Crystal & Space group & System & Functional & Computed VBM–CBM gap [eV] \\
\hline
Hf3WC4 & C2/m & (010) surface, 6.4 Å film & HSE06 & 0.00 \\
BaMg2P2O8 & P-3, trigonal & - & HSE06 & 6.65 \\
MgSc2Fe & P4/mmm, tetragonal & - & PBEsol & 0.00 \\
NaYSSe & R3m, rhombohedral & - & r²SCAN & 2.39 \\